DFT results

Calculations on ZrCr4Co [P4/mmm] with SevenNet-l3i5 (machine-learned potential) yield a lowest optical phonon frequency at Γ (imaginary shown as negative) of 93.74 cm-1.
With MACE-MPA-0 (machine-learned potential), we obtain for Sc4SnTe3 [#221] a lowest optical phonon frequency at Γ (imaginary shown as negative) of 35.52 cm-1.
Calculations on Ca2LaBiO6 [#12] with PBEsol yield a lowest optical phonon frequency at Γ (imaginary shown as negative) of -82.15 cm-1.
Calculations on Pb3NiN2O [P4/mmm] with SevenNet-l3i5 (machine-learned potential) (remark: doubtful: it relaxed to a cell whose proportions differ from the given one's by over 8%) yield a lowest optical phonon frequency at Γ (imaginary shown as negative) of -219.1 cm-1.
Calculations on Pt4CoRhCu8 [#10] with MACE-MPA-0 (machine-learned potential) yield a lowest optical phonon frequency at Γ (imaginary shown as negative) of 37.02 cm-1.
Calculations on Ta2Mo3 [I4/mmm] with PBEsol yield a lowest optical phonon frequency at Γ (imaginary shown as negative) of 92.59 cm-1.
With PET-MAD-S 1.6 (machine-learned potential), we obtain for BePbPSb [Cc] a lowest optical phonon frequency at Γ (imaginary shown as negative) of 61.05 cm-1.
With PBEsol, we obtain for Ga3AlN3P [#160] a lowest optical phonon frequency at Γ (imaginary shown as negative) of 150.6 cm-1.